Simulation summary

Formula; Space group; Functional; Formation energy per atom [eV atom⁻¹]; observed
PbGa2SiS6; P1; r²SCAN+rVV10; -0.78; -
TlC4N3; R-3c; r2SCAN; 0.38; -
Re4Se3S5; P1; r²SCAN+rVV10; -0.59; -
NaPb2SbS4; Fmm2; r2SCAN; -0.72; -
Sr4BN3F2; R-3m; r²SCAN+rVV10; -2.02; -
BaIn8; P4/mmm; r2SCAN; -0.21; -
MoTcRh2; P-6m2; r2SCAN; -0.11; -
defect chalcopyrite mercury thiogallate; I-4; HSE06; -0.67; -
TlOBr; Pmmn; r²SCAN+rVV10; -0.73; -
cobalt digermanide; Fm-3m; r2SCAN; -0.01; -
ZrPb; P4/mmm; r2SCAN; -0.20; -
Mg2AlSi3; P4/mmm; PBEsol; 0.10; -
Na2LiAlF6; I4_1/acd; r²SCAN+rVV10; -3.44; -
rock-salt cadmium selenide; -; HSE06+D3; -0.64; CdSe (P63mc): formation enthalpy -32.6 kcal/mol, or -0.707 eV/atom (300 K)
Cs3Mg2F7; I4/mmm; r2SCAN; -3.40; -
ThH2Br2; P-4m2; optB86b-vdW; -1.00; -